{"formula": "intermetallic Sr2Ca3Ag2", "sg": "C2/m", "xc": "r2SCAN", "remark": "metallic, and in good metals electrons carry most of the heat", "ratio of bulk to shear moduli (K/G)": 2.56, "longitudinal wave velocity [km/s]": 3.19, "shear sound velocity [km/s]": 1.62, "Debye-averaged speed of sound [km/s]": 1.81, "Debye temperature [K]": 163, "κph,min [W/(m K)]": 0.33}
{"formula": "Sc4HfNi5", "sg": "P4/mmm", "xc": "r2SCAN", "principal EFG component Vzz at the Hf site [×10²¹ V/m²]": 5.71, "quadrupole asymmetry parameter for hafnium": 0.00, "abs(CQ) for Hf [MHz]": 466, "highest nuclear quadrupole resonance frequency of hafnium [MHz]": 99.8}
{"formula": "La2AgZn4Si3", "sg": "P-4m2", "xc": "r2SCAN", "color coordinate L*": 79, "CIELAB red-green coordinate a*": -1, "CIE b*": 0.00, "chroma C*": 1}
{"formula": "InGaNpCl6", "sg": "P42nm", "xc": "r²SCAN+U", "unsigned on-site spin magnetic moment (Np, w/ SOC) [Bohr magnetons]": 2.74}